Simulation summary

ωB97M-V/SMD//B3LYP-D4 run on the aqueous cleavage of the Si-O bond of Si(OH)3-OB(OH)3⁻ (a cluster model of borosilicate glass) by OH⁻, 3 further explicit waters, etchant at 1 mol/L, associative path (remark: this method missed its lab check; continuum solvation is poor at so high a charge) finished: gas-phase electronic part of the Gibbs energy barrier at 25 °C = 50.1 kJ/mol, continuum solvation part of the Gibbs energy barrier at 25 °C = -3.2 kJ/mol, zero-point part of the Gibbs energy barrier at 25 °C = 3.9 kJ/mol, thermal enthalpy part of the Gibbs energy barrier at 25 °C = -6.0 kJ/mol, entropic (-TΔS) part of the Gibbs energy barrier at 25 °C = 15.1 kJ/mol
rev-vdW-DF2 run on SiO* → O* + Si* step on silicon-terminated NbSi₂(10-12) (remark: this method missed its lab check; the surface itself rearranges) finished: activation barrier from the adsorbed reactant = 0.35 eV, energy of the transition state relative to the gas-phase reactant = -2.40 eV
HSE06 hybrid DFT run on ferroelectric NbLiO₃, W_{Nb} defect (remark: a less sure level; a charge may not be stable) finished: emission width at 300 K (hole capture at charge 0) = 0.72 eV
r²SCAN+rVV10//rev-vdW-DF2 run on the reaction CH3C(CH)O* → CH3C(C)O* + H* on Si-terminated MnP-type RhSi(011) (axes b < a < c) (remark: the same calculation in rev-vdW-DF2 missed its lab check) finished: activation barrier from the adsorbed reactant = 1.44 eV
RPBE//r²SCAN+rVV10 run on bare bixbyite Y2O3(111), reaction Y* + MoF6(g) → [1 Mo in Y's place, with 3 F adsorbed]* + YF3(g) at a top Y atom (originally bonded to 5 O), 1.94 nm² cell (remark: not checked against measurements) finished: reaction energy of the conversion = -5.28 eV
optB88-vdW//rev-vdW-DF2 run on Al(CH3)Cp adsorbed on Al/Ir-terminated IrAl(110) (remark: the same calculation in rev-vdW-DF2 missed its lab check) finished: formation energy (against Al(s), CH4(g) and H2(g)) = 3.40 eV
HSE06 on r²SCAN+rVV10 geometries run on Pca2_1 ZrO₂:(Al,Ti) with 12.5% Al and 6.25% Ti on the cation sublattice and 3.12% charge-compensating V_O on the O sublattice, fully relaxed at zero stress, one Zr₂₆Al₄Ti₂O₆₂ special quasirandom structure, uniform switching path that exchanges the polar and spacer layers (remark: not checked against measurements) finished: switching barrier = 23.8 meV per formula unit
PBE0-D3(BJ)//ωB97X-D3(BJ) run on dissociative electron attachment to gas-phase Rh(OAc)₂ forming OAc⁻ and Rh(OAc) (remark: not checked against measurements) finished: thermochemical threshold energy at 0 K = 0.90 eV
PBE0-D3(BJ) run on gaseous AlEt3(OMe2) finished: Al-C distance (centre to ligand) = 1.985 Å, Al-O distance (centre to ligand) = 2.013 Å, intrinsic atomic orbital charge on the central Al = 1.04 e, Bader charge on the central Al = 2.35 e
LDA on r²SCAN+rVV10 geometries run on free-standing (011) slab of polar orthorhombic (Pca21) ZrO₂ with 8 cation layers, polar axis [001], positive face: F⁻ added, negative face: O → F, 1 each per 38 Å² (remark: not checked against measurements; rough, as the bare film leaves this phase) finished: energy change from the bare film (per pair of charges put on the faces, taking up HF and giving off H2O, negative if favorable) = -1.924 eV
RPBE//rev-vdW-DF2 run on reaction AlH2(EtCp)* → AlH2* + (EtCp)* on Al/Co-terminated CoAl(110) (remark: the saddle has no imaginary mode on a rigid slab; may include the slab's own magnetism) finished: activation barrier from the adsorbed reactant = 0.35 eV, energy of the transition state relative to the gas-phase reactant = -1.58 eV
ωB97X-D3(BJ) run on gaseous OsF5, name: osmium pentafluoride finished: Hirshfeld charge on the Os atom = 0.88 e, least positive Hirshfeld charge on one F atom = -0.20 e, most positive Hirshfeld charge on one F atom = -0.10 e, Hirshfeld spin population on the Os atom = 2.13, lowest Hirshfeld spin population on one F atom = 0.15, highest Hirshfeld spin population on one F atom = 0.18
a collision-limit estimate on ωB97M(2)//PBE0-D3(BJ) run on gas-phase reaction CoCp(vtms)(CO) → CoCp(vtms) + CO, vtms: vinyltrimethylsilane (remark: not checked against measurements; the functionals disagree widely; far from the other functionals) finished: log10 of an upper bound on the high-pressure rate constant in s⁻¹ (200 °C) = -11.8, log10 of an upper bound on the high-pressure rate constant in s⁻¹ (300 °C) = -6.4, log10 of an upper bound on the high-pressure rate constant in s⁻¹ (400 °C) = -2.6
PBEsol on r²SCAN+rVV10 geometries run on a shorted capacitor of wurtzite Al0.67Sc0.33N (0001) between SrO-ended SrMoO3(001) electrodes, 8 cation planes thick, ordered alloy with zigzag chains of the rarer cation, cubic perovskite SrMoO3 strained to fit the film, abrupt single-domain model (remark: not checked against measurements; an electrode reconstructed; sensitive to spin; carriers spilled into the film in r2SCAN+rVV10, so barriers and fields reflect a pinned band edge, not the interface) finished: out-of-plane electric field in the film (negative if it opposes the polarization) = -14.0 MV/cm
RPBE on r²SCAN geometries run on the I2 stacking fault on (0001) in a random hcp Ru0.667Rh0.333 alloy, without segregation (remark: the same calculation in r2SCAN missed its lab check) finished: fault energy = 325 mJ/m²
r²SCAN-D4//ωB97X-D3(BJ) run on the gas-phase ion-pair formation e⁻ + CF2=CFCH=CH2 → CH2CHCFCF⁺ (rearranged) + F⁻ + e⁻, parent molecule: 1,1,2-trifluoro-1,3-butadiene (remark: not checked against measurements) finished: thermochemical threshold energy at 0 K = 9.18 eV